First-principles data

Q: What does HSE06+D3(BJ) give for Se4SnZr [P2/m]?
A: The ΔH_mix relative to SnSe2 (R-3m) and ZrSe2 (R-3m) is 60.83 meV per atom.